Simulation summary

Within PBEsol, the niobium chromium nitride NbCrN2 (space group P-6m2, hexagonal) (remark: doubtful: it includes the strain energy of another functional's geometry) is found to have a formation energy from the elements of -0.86 eV/atom.
the cesium lithium telluride CsLiTe2 (space group P6_3/mmc, hexagonal) (P = 1.5 GPa) was studied in PBEsol, where its cell parameter a equals 4.672 Å, its c-axis lattice parameter equals 14.98 Å, its D_calc equals 4.635 g/cm³ and its average nearest-neighbor distance equals 3.019 Å.
Be3MgS2Se2 (space group R3m) was studied in PBEsol, where its electron band mass equals 0.38 m₀.
Within SCAN, the titanium cobalt germanide TiCoGe2 (space group P4/mmm, tetragonal) (remark: doubtful: it includes the strain energy of another functional's geometry) is found to have a formation energy from the elements of -0.27 eV/atom.
Sn3SiC4 (space group P-43m, cubic) was studied in PBE, where its electron band mass equals 0.56 m₀.
Within PBEsol, Ge5SiN8 (space group I-4, tetragonal) is found to have an average volume per atom of 11.0 Å³ per atom.
Sc2GaAlO6 (space group P-6m2) (+0.8% uniaxial strain along [0001]) was studied in SevenNet-l3i5 (machine-learned potential), where its ΔE vs. the undeformed cell equals 0.393 meV atom⁻¹ and its σ (uniaxial, tension positive) equals 1.443 GPa.
Within PBE, T2-MgAl2C2 is found to have a calculated minimum direct band gap of 2.942 eV.
Within HSE06@PBE, the hafnium zirconium sulfide HfZr3S8 (space group P-4m2, tetragonal) (P = 3 GPa) is found to have a calculated E_gap of 1.66 eV.
CuBiSCl2 (space group Cmcm, orthorhombic) (+2% [100] uniaxial strain) was studied in PBE+D3(BJ) (remark: doubtful), where its directionally averaged hole effective mass (harmonic mean) equals 1.154 m₀.
Within PBEsol, ilmenite CdSnO3 (space group R-3) (+1.6% uniaxial strain along [0001]) is found to have a cell parameter a of 5.472 Å, a c-axis lattice parameter of 15.23 Å, a D_calc of 7.039 g/cm³, an average nearest-neighbor distance of 2.097 Å, a shortest O–neighbor distance in the first coordination shell of 2.063 Å and a distance from oxygen to the furthest atom in its first coordination sphere of 2.234 Å. In the lab, unstrained CdSnO3 (ilmenite, R-3) shows a = 5.453, c = 14.96 Å (298 K). In the lab, unstrained CdSnO3 (perovskite type, Pnma) shows a density of 7.615 g/cm³ (X-ray cell volume).
Mg3ZnS2Se2 (space group P3m1, trigonal) was studied in MACE-MPA-0 (machine-learned potential), where its average volume per atom equals 24.4 Å³ per atom.
Zn5S3Se2 (space group R3m) (-2% uniaxial strain along [1-100]) was studied in PBE, where its average volume per atom equals 21.3 Å³ per atom.
Within PBEsol, hexagonal FeTe (space group P63/mmc) is found to have a cell parameter a of 4.011 Å, a c-axis lattice parameter of 4.975 Å, a D_calc of 8.790 g/cm³, an average nearest-neighbor distance of 2.558 Å, a shortest Te–neighbor distance in the first coordination shell of 2.629 Å and a distance from tellurium to the furthest atom in its first coordination sphere of 2.629 Å. Measurements on FeTe (P63/mmc) find a = 3.81, c = 5.68 Å (NiAs type). Measurements on FeTe (P4/nmm) find a density of 6.8 g/cm³.
Fe2CoNi intermetallic (space group P-6m2, hexagonal) ((11-20) plane strained biaxially by +1%) was studied in PBEsol, where its cell parameter a equals 2.467 Å, its c-axis lattice parameter equals 8.195 Å, its D_calc equals 8.902 g/cm³, its average nearest-neighbor distance equals 2.433 Å, its shortest Fe–neighbor distance in the first coordination shell equals 2.433 Å and its distance from iron to the furthest atom in its first coordination sphere equals 2.503 Å.
Within vdW-DF-cx, Sc2Cl3Br3 (space group R3, rhombohedral) is found to have an average volume per atom of 26.5 Å³ per atom.
Zn4Hg2SeSTe4 (space group C2, monoclinic) was studied in Stillinger-Weber (force field), where its shear modulus (VRH average) equals 20.85 GPa, its isotropic Young's modulus in the Voigt–Reuss–Hill (VRH) scheme equals 55.82 GPa, its Voigt-Reuss-Hill Poisson ratio ν_VRH equals 0.339, its polycrystalline longitudinal sound velocity equals 3.643 km s⁻¹, its transverse sound velocity vt of the polycrystalline aggregate equals 1.799 km s⁻¹ and its Debye temperature from elastic constants equals 199.0 K.
AlIn3Bi4 intermetallic (space group P-43m, cubic) was studied in PBE (remark: without LO-TO splitting), where its maximum zone-center phonon frequency (no LO-TO splitting) equals 241 cm⁻¹.
the cobalt hafnium zirconium silicide Co4HfZrSi4 (space group Cmmm, orthorhombic) was studied in PET-OMat-S (machine-learned potential), where its shear modulus (VRH average) equals 98.55 GPa, its isotropic Young's modulus in the Voigt–Reuss–Hill (VRH) scheme equals 249.9 GPa, its Voigt-Reuss-Hill Poisson ratio ν_VRH equals 0.268, its polycrystalline longitudinal sound velocity equals 6.388 km s⁻¹, its transverse sound velocity vt of the polycrystalline aggregate equals 3.596 km s⁻¹ and its Debye temperature from elastic constants equals 500.7 K.
Within MACE-MPA-0+D3(BJ) (machine-learned potential), Al2B3N4P (space group Imm2, orthorhombic) is found to have a shear modulus (VRH average) of 116.5 GPa, an isotropic Young's modulus in the Voigt–Reuss–Hill (VRH) scheme of 295.9 GPa, a Voigt-Reuss-Hill Poisson ratio ν_VRH of 0.269, a theoretical Vickers hardness (Hv, empirical model) of 17.60 GPa, a polycrystalline longitudinal sound velocity of 10.56 km s⁻¹ and a transverse sound velocity vt of the polycrystalline aggregate of 5.935 km s⁻¹.
Pd3Ni3GeSi2 (space group P-6, hexagonal) was studied in PBE, where its cell parameter a equals 6.227 Å, its c-axis lattice parameter equals 3.516 Å, its D_calc equals 8.776 g/cm³ and its average nearest-neighbor distance equals 2.398 Å.
Within PET-OMAD-S (machine-learned potential), ZrSnSe2Te2 (space group P2/m, monoclinic) (remark: doubtful: it includes the strain energy of another functional's geometry) is found to have a formation energy from the elements of -0.63 eV/atom.
Within PBE, C2Si3 (space group R3m, rhombohedral) is found to have an average volume per atom of 11.8 Å³ per atom.
Within PBEsol, NbCoCu intermetallic (space group Imma, orthorhombic) is found to have a formation energy from the elements of -0.02 eV/atom.
A sheet of MgCdCl4 was studied in PBE+D3, where its electron affinity χ equals 3.69 eV.
Within PBE, the molybdenum rhenium telluride MoReTe4 (space group P-6m2, hexagonal) is found to have a mean density of states in a window of roughly ±0.2 eV centred on EF of 0.563 states/eV per atom, a spin polarisation near the Fermi level of 26.99 % and a largest local spin magnetic moment μ_spin of 0.475 μ_B.
Within HSE06@PBE, alpha-sodium hydroxide (space group Cmcm, orthorhombic) (-3% [010] uniaxial strain) is found to have a calculated E_gap of 4.67 eV.
tetragonal lithium indium oxide (-1% [001] uniaxial strain) was studied in PET-OMAD-S (machine-learned potential), where its ΔE vs. the undeformed cell equals 0.285 meV atom⁻¹ and its σ (uniaxial, tension positive) equals -0.797 GPa.
CoPd3 (space group P63/mmc) (at 4 GPa) was studied in WC (remark: doubtful: it includes the strain energy of another functional's geometry), where its enthalpy difference with respect to the P4/mmm structure equals -67.23 meV atom⁻¹.
Bi2RuFeO6 (space group R3) was studied in HSEsol (remark: not the ground state), where its net magnetic moment μ equals 0.20 μ_B/atom.
CaLa2Sc intermetallic (space group P-3m1, trigonal) was studied in PET-OMAD-S (machine-learned potential) (remark: without LO-TO splitting), where its maximum zone-center phonon frequency (no LO-TO splitting) equals 150 cm⁻¹.
Within PBE, the nickel cadmium aluminum carbide Ni6CdAlC2 (space group P4/mmm, tetragonal) (in the Ni6ZnAlC2 lattice) is found to have an average nearest-neighbor distance of 2.031 Å and a mean distance between the cadmium site and the 12 closest atoms of 2.750 Å.